{"compound": "Ni", "system": "+2.4% equibiaxial strain in (111), other strain components zero", "experiment": "unstrained Ni (fcc, Fm-3m): saturation moment per atom 0.6 μB", "method": "PBEsol", "net magnetic moment [μB per atom]": 0.64}
{"compound": "VMoSSeTe2", "space_group": "P3m1, #156", "system": "P = 0.5 GPa", "method": "SCAN", "net magnetic moment [μB per atom]": 0.15}